DFT results

Compound & Symmetry & System & Method & Remark & Result \\
\hline
carbon ditelluride (CTe$_{2}$) & Pbcn & under biaxial strain of -1.6% in the (001) plane & HSEsol & doubtful & electron band mass 0.68 m₀ \\
VCu$_{3}$ & Pm-3m & - & HSE06 & doubtful & Voigt–Reuss–Hill shear modulus 42.65 GPa; Hill-averaged Young's modulus 113.5 GPa; Hill-averaged Poisson ratio 0.331; longitudinal sound velocity v$_{l}$ (polycrystalline) 4.729 km/s; isotropic aggregate V$_{S}$ 2.377 km/s; Debye temperature Θ$_{D}$ from the average sound velocity 335.1 K \\
Sr$_{2}$Sc$_{2}$O$_{5}$ & P4/mmm & uniaxial [100] strain of -1% & SCAN+rVV10 & doubtful & harmonic mean of the directional hole effective masses 1.163 m₀ \\
MnCr$_{2}$Co$_{3}$ & C2/m & - & MACE-MPA-0 (machine-learned potential) & - & volume per atom 10.9 Å3/atom \\